formula; space group; case; method; EA [eV]
Rb2SnZn2Te4 (rubidium tin zinc telluride); C2/m; (010) face, t_film = 8.9 Å; HISS+SOC; 2.66